{"formula": "single H₂O molecule + free-standing monolayer h-BN with a 4-atom pore (an N and its three first neighbours missing) and 6 rim atoms each terminated by one H", "xc": "RPBE-D3(0) on r2SCAN+rVV10 geometries", "remark": "r2SCAN+rVV10 missed its lab check on the few such cases measured", "adsorption energy E_ads in the physisorbed state (negative when bound) [eV]": -0.330}